Calculated properties

We ran HSE06 on Ga on Al's site next to Y on Al's site in wurtzite AlN [P63mc] and found that its Eb (positive means attraction) for EF at the VBM is 0.01 eV, its Eb (positive means attraction) for EF at midgap is -0.01 eV, its Eb (positive means attraction) for EF at the CBM is -0.01 eV and its Eb (positive means attraction) for neutral pair from neutral constituents is -0.01 eV.
When a N–Si defect pair (N_As–Si_As) in GaAs is calculated with r²SCAN, the ΔE relative to the closest pair (lowest found, q = -1, d = 5.67 Å) is 0.04 eV.
We ran r²SCAN on Ca6NbO8(100) surface [No. 225] (terminated by O over Ca4O2, from the bulk band edges) and found that its VBM depth below vacuum is 2.1 eV.
When Ca on the Ag site (Ca_Ag) in CaAg2O4 [No. 88] is calculated with r2SCAN with HSE06 band edges (remark: further charges may be stable), the full width at half maximum of the emission band at 300 K for hole capture at charge -1 is 0.24 eV.
When a configurationally random alloy of Nb3Te2S2 [No. 176] is calculated with r2SCAN+rVV10, the ΔHf is -0.9 eV atom⁻¹.
We ran HSE06 on Ce incorporated on the In sublattice (Ce_In) in InN (remark: further charges may be stable) and found that its trap level Et − Ev (1+/0) is 0.67 eV and its trap depth Ec − Et (1+/0) is 0.00 eV.
We ran DD-RSH-CAM on K on Ga's site in wurtzite GaN [P63mc] and found that its trap level Et − Ev (1+/0) is 1.35 eV, its trap depth Ec − Et (1+/0) is 2.28 eV, its trap level Et − Ev (0/1-) is 1.73 eV, its trap depth Ec − Et (0/1-) is 1.90 eV, its trap level Et − Ev (1-/2-) is 2.13 eV and its trap depth Ec − Et (1-/2-) is 1.50 eV.
When the (100) surface of Ba2AlS4 [P-1] (ending in S over AlS, from the bulk band edges) is calculated with HSE06, the EA is 2.4 eV.
We ran r²SCAN on a dilute Rh impurity in fluorite-type PtSn2 [No. 225] (remark: it replaces Pt; with a chemical potential of -1.31 eV for the replaced atom) and found that its E_sol relative to the pure solute element is -1.40 eV.
We ran r2SCAN with HSE06 band edges on Ce incorporated on the Ba sublattice (Ce_Ba) in BaSiN2 [No. 64] (in the growth limit that most favours this defect) and found that its E_form at the VBM (q = +2) is -1.86 eV, its E_form at the VBM (q = +1) is -1.50 eV, its E_form at the VBM (q = 0) is 1.49 eV, its E_form at the VBM (q = -1) is 5.09 eV and its E_form at the VBM (q = -2) is 9.57 eV.
When a neutral Sc-site vacancy (V_Sc) in Sc2GaN [No. 166] (Sc-rich growth conditions) is calculated with r²SCAN, the formation energy E_f is 3.7 eV.
We ran HSE06 on W incorporated on the Ga sublattice (W_Ga) in ZnInGaO4 [No. 160] and found that its trap level Et − Ev (3+/2+) is 1.91 eV and its trap depth Ec − Et (3+/2+) is 1.12 eV.
We ran r2SCAN+rVV10 on RbGdSe2(10-11) surface [No. 166] (terminated by a half-occupied layer of Rb over Se, from the bulk band edges) and found that its VBM depth below vacuum is 4.5 eV.
When a neutral Ti-site vacancy (V_Ti) in TiS2 [No. 166] (Ti-rich growth conditions) is calculated with r2SCAN+rVV10, the formation energy E_f is 6.4 eV.
We ran r²SCAN on BaNiS2(111) surface [No. 129] (terminated by Ni over Ba) and found that its work function Φ is 4.0 eV.
When the (101) surface of Zr4CN [I41md] (ending in N over Zr and Zr2N) is calculated with r²SCAN, the work function Φ is 3.6 eV.